{"formula": "DyAg4Cd", "sg": "F-43m", "case": "(111) surface", "xc": "RPA, on RPBE's structures", "RPA adsorption energy of CO [eV]": -0.73}